First-principles data

* one H2 molecule on free-standing graphene with a four-atom hole (one C and its three neighbours): HSE06-D3(BJ) on r²SCAN+rVV10 geometries (remark: r2SCAN+rVV10 missed its lab check on the few such cases measured) physisorption energy (negative if bound) -0.060 eV
* atomic S adsorbate on the Ru(10-10) slab, 1.4 sulfur atoms per square nanometre, energetically most favourable site: rev-vdW-DF2 (remark: this method missed its lab check on pure metals) ΔE_ads for H2S(g) + * → S* + H2(g) (negative if exothermic) -2.82 eV